Calculated properties

[hybrid DFT (HSE06)] Mn4SiO4(TeO3)Cl2 (space group P21/m): calculated band gap of the monolayer = 3.91 eV
[r2SCAN+rVV10 with HSE06 band edges] alpha-Bi2O2(SeO3) (space group Aem2), Bi vacancy, site 4c at 0.38 0.25 0.47 (remark: further charges may be stable): 300 K emission peak width (FWHM) for capture of a CBM electron by the 0 charge state = 0.82 eV
[r2SCAN with HSE06 band edges] CuAu-I Ga0.5Al0.5As, antisite Ga on the Al sublattice (Ga_Al), at the chemical potential limit most favorable to the defect: formation energy (charge 0, Fermi level at VBM) = -0.01 eV
[r2SCAN+rVV10 with HSE06 band edges] MgCd3S4 (space group P-43m), interstitial S, in the growth that favours it most: E_form (EF at midgap) = 1.54 eV
[r2SCAN+rVV10] (010) CsSbS2 surface (space group P21/c), terminated by S over Sb: perpendicular relaxation of the outermost sulfur atoms away from the slab's central plane = -0.20 angstrom
[r2SCAN+rVV10 with HSE06 band edges] Bi2Ca2Se5 (space group P-3m1), vacant Bi site (Va_Bi), at the chemical potential limit most favorable to the defect (remark: further charges may be stable): E_form (EF at midgap) = 1.22 eV
[r2SCAN+rVV10] CsCuS4 (space group P212121), (010) surface, ending in S over S (out of CsS), Cs (out of CsS) and CuS, from the bulk band edges: electron affinity (EA) = 3.1 eV
[r2SCAN+rVV10] (010) Sc2TeSe2 surface (space group Immm), terminated by Sc2TeSe2 over Sc2TeSe2: γ_surf = 0.5 J m⁻²
[DFT (r2SCAN)] Na3NiH5 (space group Cmcm), (111) surface, ending in Na over Na: isotropic part of the surface stress tensor (positive for tension) = 0.2 N/m
[DFT (r2SCAN)] Ba2Yb(BO3)2Cl (space group P21/m), (10-1) surface, ending in Ba (out of BaO) over O, O (out of BaO) and B: sphere-integrated magnetisation of the outermost ytterbium atoms = 0.90 μ_B
[r2SCAN+rVV10 with HSE06 band edges] orpiment (arsenic trisulfide), N replacing S (N_S), on the 4e position, fractional coordinates 0.39, 0.62, 0.9: 300 K emission peak width (FWHM) for capture of a CBM electron by the 0 charge state = 0.39 eV
[DFT (r2SCAN)] Zn2SeS (space group P-4m2), (001) surface, ending in half a plane of Zn over S, from the bulk band edges: ionization potential = 5.7 eV
[DFT (r2SCAN)] Lu2Si2O7 (space group P43212), neutral O vacancy, site 4a at 0.18 0.18 0, O-rich: E_f = 6.1 eV
[DFT (r2SCAN)] (0001) ErLiSe2 surface (space group R-3m), terminated by a half-occupied layer of Li over Se, from the bulk band edges (remark: 4f levels left out): ionization potential = 4.6 eV
[r2SCAN+rVV10] (130) Fe2CsSe3 surface (space group Cmcm), terminated by Se over Se, from the bulk band edges: electron affinity (EA) = 4.0 eV
[DFT (r2SCAN)] (001) GaZnZrMg surface (space group Pmmm), terminated by MgZn over ZrGa and, on the other side, terminated by ZrGa over MgZn: γ_avg = 1.34 J m⁻², average isotropic surface stress (positive = tensile) = 1.8 N/m